Calculated properties

Formula	Case	Functional	Remark	Result
gaseous W(CO)5(NH3)	name: amminepentacarbonyltungsten	binary-encounter-Bethe (BEB) theory on G0W0 levels//ωB97X-D3(BJ)	not checked against measurements	peak total electron-impact ionization cross section 25.5 Å²; electron energy at the peak of the ionization cross section 82 eV
gaseous GeMe3(NiPr2)	name: (diisopropylamino)trimethylgermane	binary-encounter-Bethe (BEB) theory on G0W0 levels//ωB97X-D3(BJ)	this method missed its lab check	peak total electron-impact ionization cross section 34.0 Å²
gaseous MnCl(CO)	name: carbonylchloromanganese	binary-encounter-Bethe (BEB) theory on G0W0 levels//ωB97X-D3(BJ)	not checked against measurements	peak total electron-impact ionization cross section 10.3 Å²; electron energy at the peak of the ionization cross section 84 eV
gaseous Ga(CF3)2	name: bis(trifluoromethyl)gallium	binary-encounter-Bethe (BEB) theory on G0W0 levels//ωB97X-D3(BJ)	this method missed its lab check	peak total electron-impact ionization cross section 13.1 Å²
gaseous Zn(OH)(acac)	name: (acetylacetonato)(hydroxo)zinc	binary-encounter-Bethe (BEB) theory on G0W0 levels//ωB97X-D3(BJ)	this method missed its lab check	peak total electron-impact ionization cross section 19.3 Å²
gaseous HfOCl2	name: dichlorooxohafnium	binary-encounter-Bethe (BEB) theory on G0W0 levels//ωB97X-D3(BJ)	not checked against measurements	peak total electron-impact ionization cross section 12.6 Å²; electron energy at the peak of the ionization cross section 74 eV
gaseous PH2(vinyl)	name: vinylphosphine	binary-encounter-Bethe (BEB) theory on Hartree-Fock orbitals with an ωB97M-V threshold	this method missed its lab check	peak total electron-impact ionization cross section 9.15 Å²
gaseous i-Si4H10	name: isotetrasilane	binary-encounter-Bethe (BEB) theory on G0W0 levels//ωB97X-D3(BJ)	this method missed its lab check	peak total electron-impact ionization cross section 18.4 Å²
gaseous TiEtCl3	name: trichloro(ethyl)titanium	binary-encounter-Bethe (BEB) theory on G0W0 levels//ωB97X-D3(BJ)	not checked against measurements	peak total electron-impact ionization cross section 19.6 Å²; electron energy at the peak of the ionization cross section 71 eV
gaseous GaCl2(OPh)	name: dichloro(phenoxo)gallium	binary-encounter-Bethe (BEB) theory on G0W0 levels//ωB97X-D3(BJ)	this method missed its lab check	peak total electron-impact ionization cross section 24.1 Å²
gaseous Ga(OMe)	name: methoxogallium	binary-encounter-Bethe (BEB) theory on Hartree-Fock orbitals with an ωB97M-V threshold	this method missed its lab check	peak total electron-impact ionization cross section 7.52 Å²
gaseous TaCl5(NH3)	name: amminepentachlorotantalum	binary-encounter-Bethe (BEB) theory on G0W0 levels//ωB97X-D3(BJ)	not checked against measurements	peak total electron-impact ionization cross section 25.0 Å²; electron energy at the peak of the ionization cross section 69 eV